Computed values

Calculations on an O atom (bonded to 1 In, 1 Ga and 1 Zn; 3.33 Å from the defect) at an O vacancy holding two H (charge 0; as two H on metals; the missing O was bonded to 1 In, 1 Ga and 1 Zn; nearest metals Zn at 2.6 Å, In at 2.6 Å, Ga at 2.7 Å, Zn at 2.9 Å and Zn at 3.2 Å) in low-density amorphous InGaZnO4 (5.53 g/cm³) with LAK on r2SCAN geometries (remark: such values missed their lab check; a learned potential made the glass) yield an oxygen-17 quadrupolar coupling C_Q of 4.99 MHz.